HSE06 predicts that an Al5Ni2Ta(100) slab (space group I4/mmm) (d_slab = 9.8 Å) has a near-Fermi-level density of states (DOS, window half-width ≈ 0.2 eV) of 0.246 states/eV per atom.